Simulation summary

Rh2Si/Si(111) interface, with interfacial Ti / r2SCAN / interface energy: -0.41 J/m²
tetragonal BaHCl(001) grown on hexagonal CdS(11-20) / r2SCAN+rVV10 with HSE06 band edges / valence offset (film less substrate): -0.12 eV / conduction offset (film less substrate): 2.12 eV
cubic NdN(100) grown on orthorhombic Cs2S(100) / r2SCAN+rVV10 with HSE06 band edges (remark: 4f levels left out) / valence offset (film less substrate): 0.92 eV / conduction offset (film less substrate): -1.80 eV
1L PtSe2/Hf(10-10) / r2SCAN+rVV10 with HSE06 band edges (remark: the sheet didn't stay whole; this method failed a lab check: a barrier's change between two contacts, against spectra) / electron barrier: 1.679 eV / hole barrier: 0.062 eV
Ge–ZnSe1−xTex (x = 0.3125) heterointerface grown on Ge(110) / HSE06 + SOC / hole barrier from the first layer into the second: 0.992 eV / calculated first layer's gap: 0.716 eV / calculated second layer's gap: 1.943 eV
hexagonal NbAu2(10-11) grown on monoclinic HfS3(001) / r2SCAN+rVV10 / shortest distance across: 2.39 Å / interface dipole: -0.32 eV
F-43m BeTe(100) on P-4m2 InGaAs2(001) [zincblende (100)], fit 4 / r2SCAN+rVV10 (remark: not checked against measurements) / valence offset (film less substrate): -0.06 eV / conduction offset (film less substrate): 1.73 eV
RuGa/Ge(001) interface / r2SCAN with HSE06 band edges (remark: this method failed its lab check) / electron barrier: 0.67 eV / hole barrier: -0.01 eV